Calculated properties

ThCr2Si2-type BaRu2As2 in I4/mmm, (001) surface by r²SCAN → surface energy 0.69 J/m²